Compound	Symmetry	Method	Enthalpy of formation [eV/atom]
PdK2Te	P63/mmc, No. 194	PBE	-0.6
MnSr2O3Cl	P4/nmm, No. 129	PBE	-2.4
cubic NiRbF3	-	PBE	-2.2
CdPt3	Cmmm, No. 65	r²SCAN	-0.2